First-principles data

When a Ta dopant on a Zr site in D023 zirconium trialuminide (I4/mmm) (10% Ta-doped) is calculated with DFT (PBEsol), the DOS near EF (about ±0.4 eV) is 0.282 states/eV per atom.

We ran r2SCAN meta-GGA on tetragonal HfNbC2 (P4/mmm) and found that its DOS near EF (about ±0.4 eV) is 0.260 states/eV per atom.

We ran DFT (PBEsol) on a neutral Se-on-Pd antisite in PdSe (P-3m1) (36-atom cell) and found that its DOS near EF (about ±0.4 eV) is 0.529 states/eV per atom.

When a neutral vacancy on the Mo sublattice in hexagonal WMo2TiSe8 (P-6m2) (calculated in a cell of 36 atoms) is calculated with DFT (PBE), the DOS near EF (about ±0.4 eV) is 0.428 states/eV per atom.

We ran r2SCAN meta-GGA on Sn2Si4C5Ge (Cm) and found that its DOS near EF (about ±0.4 eV) is 0.051 states/eV per atom.

When hexagonal KMo2AgC2 (P-6m2) is calculated with DFT-LDA, the DOS near EF (about ±0.4 eV) is 0.697 states/eV per atom.

When a Fe dopant on a Ni site (next to 8 Zn) in tetragonal Ni5Zn2Al3 (P4/mmm) (20% Fe-doped) is calculated with DFT-LDA, the DOS near EF (about ±0.4 eV) is 0.580 states/eV per atom, the near-EF spin polarization is -19.78 %, the total spin magnetic moment of the cell is 2.2 μB and the largest on-site spin moment is 2.382 μB.

We ran r2SCAN meta-GGA on an In dopant on a Si site in orthorhombic tungsten disilicide (WSi2) (Immm) (-0.5% biaxial strain in the (100) plane, 1/18 doping) and found that its DOS near EF (about ±0.4 eV) is 0.152 states/eV per atom.

We ran DFT (PBE) on hexagonal HfFeGe (P-62m) and found that its DOS near EF (about ±0.4 eV) is 0.676 states/eV per atom.

When a neutral Ti-on-V antisite in TiVGe4 (F222) (36-atom cell) is calculated with r2SCAN+SOC, the DOS near EF (about ±0.4 eV) is 0.403 states/eV per atom.

When neutral H in an interstitial position in trigonal TiMoS3Se (P3m1) (calculated in a cell of 24 atoms) is calculated with GFN1-xTB (tight binding) (remark: doubtful: it relaxed to a cell whose proportions differ from the given one's by over 8%), the DOS near EF (about ±0.4 eV) is 0.307 states/eV per atom.

When orthorhombic TiTa3C4 (Pmmm) is calculated with AM05, the DOS near EF (about ±0.4 eV) is 0.309 states/eV per atom.